DFT results

r2SCAN+rVV10 gives bilayer HfS2 (remark: this method failed a lab check: work of separation) a work of separation of 0.271 J/m².
r2SCAN+rVV10 predicts that Immm V3B4(001) on P63mc AlN(10-10) (remark: this method failed a lab check: work of separation) has a work of separation of 2.81 J/m².